| Compound | System | Theory | Remark | Energy of mixing from BiTaSe4 and BiNbSe4 as such sheets [meV/atom] |
|---|---|---|---|---|
| bismuth tantalum niobium selenide Bi2TaNbSe8 | freestanding sheet | WC | doubtful: the cell and its end members may not have kept one structure | -0.393 |